Calculations on ScHfCo4 [F-43m] with DFT-r2SCAN yield a bulk modulus of 156 GPa.
Calculations on ScBeB4 [Cmmm] with DFT-r2SCAN yield a magnetization M of 0.00 μ_B/atom.
Calculations on Li5MgHf18N24 [Cmmm] with DFT-r2SCAN yield a transparency bandwidth above the lowest plasmon energy of 0.48 eV, a spectral bandwidth of optical hyperbolicity of 0.32 eV, a C*_ab of 40, a CIE L* of 46, a red–green coordinate a* of 39 and a color coordinate b* of -10.
Calculations on the (21-30) facet of hexagonal zirconium monoxide with DFT-r2SCAN yield a surface energy of 2.05 J/m^2.